Q: What does Stillinger-Weber (force field) give for the (11-20) surface of CdHgS2 in R3m (8.3 Å film)?
A: The γ_surf is 0.79 J/m2.